Computed values

DFT (r2SCAN) run on tetragonal Ti3Si2 (space group P4/mbm, no. 127) finished: density = 4.38 g/cm³, energy above competing phases = 13 meV/atom, cohesive energy = 5.47 eV/atom, states at Fermi level = 0.75 per eV per atom